Simulation summary

Within DFT-LDA, cubic Rb2TeBr6 is found to have a V/N of 31.5 Å^3/atom.